Simulation summary

| crystal | space group | method | result |
|---|---|---|---|
| yttrium chromium ruthenium oxide Y2CrRuO7 | Imma | r²SCAN+U | computed full band gap of the gapped spin channel 2.38 eV |
| strontium platinum fluoride SrPtF6 | P-31c | r²SCAN | ratio of bulk modulus to shear modulus 3.22; longitudinal sound velocity vL 2.21 km s⁻¹; S-wave velocity VS 1.03 km s⁻¹; mean acoustic wave velocity 1.16 km s⁻¹; Debye temperature θD 139 K; minimum lattice thermal conductivity κ_min 0.38 W/m-K |
| titanium iridium carbide Ti3IrC | Imma | r²SCAN | bare Drude plasma energy 3.42 eV; minimum unscreened ħω_p over polarizations 3.27 eV; lowest plasmon energy ħω_pl 11.35 eV; solar absorptivity of the opaque material 48 %; daylight transmission at 10 nm thickness 26 %; bandwidth of hyperbolic dispersion 0.00 eV |
| Ba-Mg-Zn-Ga compound Ba2MgZn3Ga4 | P-4m2 | r²SCAN | average Bader volume of Ba 26.7 Å³; average Bader volume of Mg 8.1 Å³; average Bader volume of Zn 20.8 Å³; average Bader volume of Ga 26.1 Å³ |